* At1 Ga1 O6 Ra1 (space group P312): r2SCAN m*_DOS (electrons) 0.59 mₑ, Nc at 300 K 1.1e+19 cm⁻³, ΔE to next CB 4.55 eV, hole mass 3.2 mₑ, density of states effective mass of holes 9.0 mₑ, hole effective density of states (Nv) at 300 K 6.8e+20 cm⁻³